First-principles data

At the harmonic transition-state theory on RPBE//rev-vdW-DF2 level, the bond-breaking step MoO2Cl2* → MoOCl2* + oxygen adatom on molybdenum (110) with a preadsorbed C2H5 density of 3.6 nm⁻² (surface cell area 1.12 nm²) (remark: the layer rearranges into a higher form than its reference, and a lower one may exist; it may split as it lands; may be too fast, as any rise to the separated fragments isn't counted) shows a 200 °C forward rate constant, log10(k/s⁻¹) of 12.7, a 300 °C forward rate constant, log10(k/s⁻¹) of 12.6 and a 400 °C forward rate constant, log10(k/s⁻¹) of 12.6.
At the harmonic transition-state theory on RPBE//rev-vdW-DF2 level, the reaction Rh(C2H4)2(acac)* → Rh(CH3C(O)CHC(CH2)O)(C2H4)2* + H* on Rh(111) precovered with 5.1 C2H5 per nm² (1.57 nm² cell, acac: acetylacetonate) (remark: the barrier may be too high, as the path starts above the reactants' lowest state; may be too fast, as any rise to the separated fragments isn't counted; the reactant is unbound in this method, so this means little) shows a 200 °C forward rate constant, log10(k/s⁻¹) of -12.6, a 300 °C forward rate constant, log10(k/s⁻¹) of -8.4 and a 400 °C forward rate constant, log10(k/s⁻¹) of -5.3.
At the harmonic transition-state theory on r²SCAN+rVV10//rev-vdW-DF2 level, the reaction Ru(CH2CHCHCH2)(PhEt)* → Ru(CH2CHCHCH2)* + PhEt* on Ru(0001) precovered with 3.8 NH per nm² (1.59 nm² cell, PhEt: ethylbenzene) (remark: the same calculation in rev-vdW-DF2 missed its lab check on clean surfaces' barriers; a bond is so stretched that an adsorbate may be little more than its pieces; may be too fast, as any rise to the separated fragments isn't counted) shows a 200 °C forward rate constant, log10(k/s⁻¹) of 9.6, a 300 °C forward rate constant, log10(k/s⁻¹) of 10.1 and a 400 °C forward rate constant, log10(k/s⁻¹) of 10.4.
According to harmonic transition-state theory on rev-vdW-DF2, the reaction Ir(EtCp)(chd)* → Ir(chd)* + (EtCp)* on Ir(111) precovered with 5.6 CO per nm² (1.61 nm² cell, chd: 1,3-cyclohexadiene) (remark: this method missed its lab check on clean surfaces' barriers; DFT didn't follow the whole path; the saddle is mainly another motion than the bond's breaking; may be too fast, as any rise to the separated fragments isn't counted) has a 200 °C forward rate constant, log10(k/s⁻¹) of 5.4, a 300 °C forward rate constant, log10(k/s⁻¹) of 6.3 and a 400 °C forward rate constant, log10(k/s⁻¹) of 7.0.
At the harmonic transition-state theory on rev-vdW-DF2 level, the reaction AlH3(N(CH3)3)* → AlH3* + N(CH3)3* on Al-terminated RuAl(100) precovered with 1.9 dmbd per nm² (1.61 nm² cell, dmbd: 2,3-dimethylbutadiene) (remark: this method missed its lab check on clean surfaces' barriers; only an estimate, as no saddle converged; may be too fast, as any rise to the separated fragments isn't counted) shows a 200 °C forward rate constant, log10(k/s⁻¹) of 4.0, a 300 °C forward rate constant, log10(k/s⁻¹) of 5.8, a 400 °C forward rate constant, log10(k/s⁻¹) of 7.0 and a log10 γ (reaction probability per gas-phase collision with the surface, no blocking by the layer, 300 °C) of 0.0.
At the harmonic transition-state theory on rev-vdW-DF2 level, the reaction SiH3CH3* → CH3* + SiH3* on Si-terminated CoSi2(111) precovered with 3.4 acac per nm² (1.49 nm² cell, acac: acetylacetonate) (remark: this method missed its lab check on clean surfaces' barriers; the surface itself rearranges; the layer has a lower arrangement that the search missed; the layer rearranges into a higher form than its reference, and a lower one may exist; the barrier may be too low, as DFT didn't follow the whole path) shows a 200 °C forward rate constant, log10(k/s⁻¹) of -5.6, a 300 °C forward rate constant, log10(k/s⁻¹) of -2.5 and a 400 °C forward rate constant, log10(k/s⁻¹) of -0.4.
At the harmonic transition-state theory on rev-vdW-DF2 level, the surface reaction Cu(hfac)(cod)* -> Cu(cyclo[CH2CH2CHCHCH2CHCHCH])(hfac)* + H* over the Al-terminated (001) surface of θ-phase CuAl2 precovered with 3.8 C2H5 per nm² (1.83 nm² cell, cod: 1,5-cyclooctadiene, hfac: hexafluoroacetylacetonate) (remark: this method missed its lab check on clean surfaces' barriers; the layer rearranges into a higher form than its reference, and a lower one may exist; an adsorbed state may be short-lived; it may split as it lands; the surface itself rearranges; may be too fast, as any rise to the separated fragments isn't counted) shows a 200 °C forward rate constant, log10(k/s⁻¹) of 0.0, a 300 °C forward rate constant, log10(k/s⁻¹) of 2.4 and a 400 °C forward rate constant, log10(k/s⁻¹) of 4.0.
At the harmonic transition-state theory on RPBE//rev-vdW-DF2 level, CH3CH* → CH3C* + H* on Al/Cu-terminated η2-CuAl(001) (axes b < c < a) shows a 200 °C forward rate constant, log10(k/s⁻¹) of -4.4, a 300 °C forward rate constant, log10(k/s⁻¹) of -1.3, a 400 °C forward rate constant, log10(k/s⁻¹) of 0.9 and a log10 kb (s⁻¹ per site, unit coverages) at 300 °C of 2.4.
According to harmonic transition-state theory on RPBE//rev-vdW-DF2, dissociation of adsorbed CH3N(CH3)CH2C(CH3)O into CH3CCH2N(CH3)CH3* and O* on Al-terminated Ni2Al3(10-11) (remark: the barrier may be far too high, as the path may not begin at the reactant's lowest pose) has a 200 °C forward rate constant, log10(k/s⁻¹) of 1.9, a 300 °C forward rate constant, log10(k/s⁻¹) of 3.9, a 400 °C forward rate constant, log10(k/s⁻¹) of 5.4, a log10 kb (s⁻¹ per site, unit coverages) at 300 °C of -8.6 and a base-10 logarithm of the reactive sticking coefficient at 300 °C of -1.9.
According to harmonic transition-state theory on optB88-vdW//rev-vdW-DF2, the reaction Al(dmap)(CH3)2* → Al(CH3)2* + dmap* on Al-terminated NiAl(100) (dmap: 1-dimethylamino-2-propoxide) (remark: the same calculation in rev-vdW-DF2 missed its lab check on barriers) has a 200 °C forward rate constant, log10(k/s⁻¹) of 9.1, a 300 °C forward rate constant, log10(k/s⁻¹) of 9.9, a 400 °C forward rate constant, log10(k/s⁻¹) of 10.4, a log10 kb (s⁻¹ per site, unit coverages) at 300 °C of 7.8 and a base-10 logarithm of the reactive sticking coefficient at 300 °C of 0.0.